Computed values

crystal  case  theory  remark  peak cross-section of the O K-edge absorption (the only peak) [Mb]
amorphous InGaZnO4  O atom (neighbours Ga at 1.80 Å (which has 4 O), Zn at 1.99 Å (4 O), Zn at 2.04 Å (5 O)), defect-free, quenched sample 1, rearranged to a lower form, 1 eV broadening, energy scale calibrated to ZnO's measured peak  r2SCAN with a full core hole  not checked against measurements; a learned potential made the glass  1.00